wurtzite-type GaN with indium substituted on 16.7% of the cation sites ((0001) film at -3% biaxial strain, one quasi-random Ga40In8N48 cell) was studied in LDA (remark: not checked against measurements), where its static dielectric constant perpendicular to c at fixed strain equals 9.62 and its static k value along c at fixed strain equals 10.99.
The reaction O-H* + Hf(MeCp)2Me(OMe) → O-Hf(MeCp)2Me* + MeOH (Hf(MeCp)2Me(OMe) = methoxo(methyl)bis(methylcyclopentadienyl)hafnium) on hydroxylated monoclinic ZrO2 (-111) surface with a bridging OH density of 4.5 nm⁻² (1.33 nm² cell, gas at 10 Pa) was studied in transition-state theory on HSE06-D3(BJ)//r2SCAN+rVV10 (remark: not checked against measurements), where its activation energy from the local Arrhenius slope for gaseous product desorption at 250 °C equals 0.60 eV and its log10 of the first-order rate constant for desorption of the gaseous product in s⁻¹ at 250 °C equals 11.4.
Within r2SCAN on HSE06 geometries, interstitial Co in monoclinic HfO2 (P21/c) (charge +3, spin 1, about Ci symmetry, nucleus: Co with 4 O at 1.82 to 1.84 Å and 2 Hf at 2.59 Å, part of the defect and with the most spin) (remark: transition-metal guests' couplings missed their lab check; the orbital term is left out, and may be large; in a test radical the isotropic part was over 25% off the all-electron value) is found to have a one-third of the trace of the ⁵⁹Co hyperfine tensor of 90.5 MHz and a ⁵⁹Co dipolar hyperfine term A_dip (A_∥ = A_iso + 2A_dip) of -22.2 MHz.
Within RPBE, Ta_Co at a basal <a>-type edge dislocation in hexagonal cobalt (P6_3/mmc) (Burgers vector 1/3⟨11-20⟩, line along ⟨1-100⟩, glide plane (0001), one defect per 8.7 Å of line) is found to have a shortest interatomic distance to Ta at the core of 2.54 Å, a Löwdin atomic charge of Ta at the dislocation core of -0.14 e, a Hirshfeld μ(Ta), core site of 0.53 Bohr magnetons, a separation between the most favourable binding site and the centre of the dislocation core of 3.1 Å and a percentage excess in Voronoi volume at its preferred site in the pristine core of 6.3 %.
Within r2SCAN+rVV10, one HF molecule in amorphous Si46N32C26H28 (SiCN:H, [H] = 21 at.%) (at one cell's bottleneck, in a ring of 10 Si, 4 C and 6 N atoms, centred 2.23 Å from the nearest atom of the undisturbed glass, closest contact H to H 2.03 Å, at the transition state) (remark: the glass is a bond-switching model; for the intact gas, which may also react with the glass) is found to have a net Bader charge on the molecule of -0.04 e, a bond length of the molecule of 0.942 Å, a largest shift in position of a host atom of 0.20 Å and a strain energy stored in the glass of 0.05 eV.
Within r2SCAN, an O atom (bonded to 1 In, 2 Ga and 1 Zn; 3.55 Å from the defect) at interstitial H (charge -1; as H on metal; nearest metals In at 1.8 Å, In at 2.0 Å, Ga at 2.8 Å, Zn at 3.3 Å and Zn at 3.4 Å) in In-Ga-Zn oxide (amorphous, 4:2:3 metal atomic ratio) (remark: not checked against measurements; a learned potential made the glass; usually not the lowest form at this charge; includes a lasting rearrangement of the glass; without the cell's charged background, about 0.2 eV higher per unit of positive charge; with the core hole its sign may differ) is found to have an initial-state contribution to the O 1s binding energy shift from the average over O atoms in the defect-free film of 0.80 eV and an initial-state oxygen 1s core-electron binding energy minus that of the same atom without the defect of 0.02 eV.
Within r2SCAN on HSE06 geometries, O_i-Al_Ga in β-gallium oxide (charge -1, spin 1/2, on the Ga site with 6 O at a mean 2.00 Å, about C1 symmetry, nucleus: O with 1 Al at 1.81 Å and 2 Ga at 1.88 to 1.93 Å, 2.12 Å from the atom with the most spin) (remark: this charge is never the stable one) is found to have a ¹⁷O quadrupolar coupling constant C_Q of 2.66 MHz and a Voronoi atomic spin population ρ of 0.185 electrons.
Within ωB97X-D3(BJ), the product complex of the gas-phase protolysis Rh(CH2CHCH2)3 + CH3CH(CH3)OH → Rh(CH3CH(CH3)O)(CH2CHCH2)2 + CH3CHCH2 (singlet) is found to have a Rh-C internuclear distance for the bond broken in going from reactants to products of 2.47 Å, a MBO(Rh–C) for the bond broken during the reaction of 0.60, a H-O internuclear distance for the bond broken in going from reactants to products of 2.22 Å, a MBO(H–O) for the bond broken during the reaction of 0.00, a r(Rh–O) for the bond made in the reaction of 2.08 Å and a Mayer bond order of the Rh–O bond formed in the reaction of 0.54.
the reaction TiCl4(g) + 13/3 Al(CH3)3(g) + 13/2 H2(g) → Al3Ti(s) + 4/3 AlCl3(g) + 13 CH4(g) was studied in RPBE//rev-vdW-DF2 (remark: this method missed its lab check, putting depositions too far uphill), where its electronic contribution to the reaction energy equals -9.87 eV, its ΔG at 200 °C with each gas at 1 bar equals -8.98 eV, its ΔG at 300 °C with each gas at 1 bar equals -9.02 eV and its ΔG at 400 °C with each gas at 1 bar equals -9.01 eV.
Within r2SCAN+rVV10, the etch step (*O)SiF3 + FNO(g) → *ONO + SiF4(g) (FNO breaking the last Si-O back bond; once the site has reacted with 1 HF) on a-SiO2 (4.1 F/nm²) (at the Si that starts bonded to F at 1.56, F at 1.57, F at 1.57 and O at 1.61 Å, whose 1.61 Å bond breaks, 1.45 nm² cell) (remark: not checked against measurements; one patch of a glass that a learned potential made; one site of one small amorphous model; the surface is metastable, as it has a lower form) is found to have a reactant adsorption energy (negative if bound) of -0.23 eV, an energy of reaction for infinitely separated reactants and products of -0.08 eV, a reaction energy from separated reactants to separated products at the most favorable site found of -0.17 eV, a relative energy of the adsorbed product state (separated reactants = 0) of -0.38 eV and a desorption energy of the gas-phase product of 0.29 eV.
Within rev-vdW-DF2, CCHCCHO* dissociation into CCHO* and CHC* on Mo(321) (remark: not checked against measurements) is found to have an energy of reaction with all species adsorbed separately of -0.68 eV.
A V_Ni center in orthorhombic Ni5Al3 (Cmmm) (site of multiplicity 4 and symmetry ..2/m, with the a axis shorter than b) was studied in RPBE + dilute-defect thermodynamics with r2SCAN vibrations (remark: the same calculation in r2SCAN missed its lab check on diffusion in compounds), where its base-10 logarithm of the equilibrium number of defects per lattice site at 400 °C in the stoichiometric compound equals -8.1, its lg c_d at thermal equilibrium, 400 °C, +0.2 at.% Al off stoichiometry, c_d per lattice site equals -7.7 and its lg c_d at thermal equilibrium, 400 °C, +0.2 at.% Ni off stoichiometry, c_d per lattice site equals -8.6.
Within rev-vdW-DF2, CH3C(C)C(CH)CH2 adsorbed on Ru(10-15) is found to have a Bader charge on the adsorbate (net) of -1.16 e, a change in work function due to adsorption of one adsorbate per 1.35 nm² of -0.39 eV and a wavenumber of the stiffest harmonic adsorbate mode of 3059 cm-1.
Within HSE06 + Boltzmann transport with a constant mean free path, monoclinic Pt5Bi8I3 (C2/m) (r2SCAN structure, axes b < c < a) (remark: the same calculation in r2SCAN missed its lab check; without dispersion, so weakly bound layers or chains may lie too far apart; so anisotropic that a polycrystal's value can lie far from the mean) is found to have an apparent Hall density at T = 295 K based on the magnitude of the average R_H of 0.315 ×10²² cm⁻³ and a μ_H/λ at 295 K (mean free path λ in nm) of 3.89 cm²/Vs.
Within LAK on r2SCAN geometries, an O atom (neighbours In at 2.07 Å (which has 4 O), In at 2.15 Å (6 O), In at 2.20 Å (6 O); 2.83 Å from the defect) at an O vacancy (charge 0; the missing O was bonded to 2 In and 1 Ga; nearest metals Ga at 1.6 Å, In at 2.0 Å, In at 2.2 Å, Ga at 3.0 Å and In at 3.5 Å) in amorphous In-Ga mixed oxide with a molar In-to-Ga ratio of 3:1 (remark: such values missed their lab check; a learned potential made the glass) is found to have a ¹⁷O quadrupole coupling C_Q (eQV_zz/h) of 2.40 MHz and a quadrupole asymmetry parameter η of 0.46.
the gas-phase dissociative ionization e⁻ + WF2Cl → WFCl⁺ + F + 2 e⁻ was studied in ωB97M-V//ωB97X-D3(BJ) (remark: not checked against measurements), where its 0 K thermochemical threshold energy equals 13.84 eV.